| crystal | space group | theory | density [g/cc] | energy relative to the most stable decomposition products [meV/atom] |
|---|---|---|---|---|
| Ba3Tb2O8 | Cmce | r2SCAN meta-GGA | 6.50 | 120 |